Computed values

BaTa5Ni3 (Cmme); r2SCAN; volume per atom: 22.1 Å3/atom